Simulation summary

* SrPbCu$_{2}$As$_{2}$ in P$\bar{3}$m1: HSE06 DOS within ~0.2 eV of E$_{F}$ 0.110 states/eV per atom
* VPt$_{2}$S$_{6}$ in P$\bar{3}$m1: LDA DOS within ~0.2 eV of E$_{F}$ 0.261 states/eV per atom, spin polarisation near the Fermi level 70.75 %, largest local spin magnetic moment μ$_{spin}$ 1.141 Bohr magnetons
* NbMo$_{3}$Co$_{3}$ in P$\bar{6}$m2, -1.5% uniaxial strain along [11-20]: EV93 DOS within ~0.2 eV of E$_{F}$ 0.988 states/eV per atom
* Y$_{2}$TiNiSi$_{2}$ in P$\bar{4}$m2: WC DOS within ~0.2 eV of E$_{F}$ 1.104 states/eV per atom, spin polarisation near the Fermi level -7.34 %, largest local spin magnetic moment μ$_{spin}$ 0.082 Bohr magnetons
* SrCa$_{2}$YTe$_{4}$ in P2/m: BEEF-vdW DOS within ~0.2 eV of E$_{F}$ 0.340 states/eV per atom
* La2YO2 in I4/mmm, +2.4% uniaxial strain along [100]: r2SCAN DOS within ~0.2 eV of E$_{F}$ 1.051 states/eV per atom, elastic strain energy 3.867 meV/atom, σ$_{uniaxial}$ (tensile > 0) 1.747 GPa
* Ba$_{2}$SrScO$_{6}$ in Fm$\bar{3}$m, at 6 GPa: WC DOS within ~0.2 eV of E$_{F}$ 1.410 states/eV per atom
* ZnPt4Ni2Pd2 in Imm2: TM DOS within ~0.2 eV of E$_{F}$ 0.965 states/eV per atom, spin polarisation near the Fermi level -29.04 %, largest local spin magnetic moment μ$_{spin}$ 0.784 Bohr magnetons
* PdAu$_{2}$InBi in P3m1: r²SCAN+rVV10 DOS within ~0.2 eV of E$_{F}$ 0.402 states/eV per atom
* NdScAs in I4/mmm: PBEsol DOS within ~0.2 eV of E$_{F}$ 2.238 states/eV per atom, spin polarisation near the Fermi level 74.25 %, largest local spin magnetic moment μ$_{spin}$ 3.578 Bohr magnetons
* TiNbSn$_{2}$As$_{2}$ in P4mm, +1.5% biaxial strain in the (001) plane: AM05 DOS within ~0.2 eV of E$_{F}$ 0.371 states/eV per atom
* tungsten carbide in P4/nmm: PBEsol DOS within ~0.2 eV of E$_{F}$ 0.449 states/eV per atom, Fermi velocity averaged over the Fermi surface 7.409 10⁵ m/s
* β-titanium: rev-vdW-DF2 DOS within ~0.2 eV of E$_{F}$ 2.199 states/eV per atom, Fermi velocity averaged over the Fermi surface 3.075 10⁵ m/s
* Cu$_{2}$Au$_{3}$Sn in Cmmm, on the lattice of Cu2In3Sn: r²SCAN+SOC DOS within ~0.2 eV of E$_{F}$ 0.321 states/eV per atom
* CoPd$_{5}$ in P$\bar{6}$m2, -0.8% biaxial strain in the (0001) plane: MVS DOS within ~0.2 eV of E$_{F}$ 1.104 states/eV per atom, spin polarisation near the Fermi level -67.25 %, largest local spin magnetic moment μ$_{spin}$ 2.237 Bohr magnetons
* Ni$_{3}$Sb$_{2}$ in Ibam: BEEF-vdW DOS within ~0.2 eV of E$_{F}$ 0.497 states/eV per atom